Computed values

When the reaction TaBr5(g) + H2(g) + NH3(g) → TaN(s) + 5 HBr(g) is calculated with optB88-vdW//rev-vdW-DF2 (remark: this method missed its lab check, putting depositions too far uphill), the electronic contribution to the reaction energy is 2.39 eV, the reaction Gibbs energy at 200 °C with all gaseous species at partial pressures of 1 bar is 0.83 eV, the reaction Gibbs energy at 300 °C with all gaseous species at partial pressures of 1 bar is 0.59 eV and the reaction Gibbs energy at 400 °C with all gaseous species at partial pressures of 1 bar is 0.34 eV. When an antiparallel bilayer of GaSe-type GaTe in AbbA BaaB stacking (sites lettered from the bottom, anions in capitals) is calculated with optB86b-vdW (remark: not checked against measurements), the valence band edge Ev relative to the vacuum above the top surface is -5.083 eV and the vacuum-aligned CBM (top-side vacuum reference) is -4.243 eV.